Calculated properties

ωB97M-V/SMD//B3LYP-D4 with no outer waters predicts that [RuF2(OH)(H2O)3](aq) (octahedral, one unpaired electron) has a Ru–F Wiberg bond index of 0.42, a Ru–OH Wiberg bond index of 0.70, a smallest Wiberg bond order among the Ru–OH2 bonds of 0.25 and a largest Ru–water Wiberg bond order of 0.30.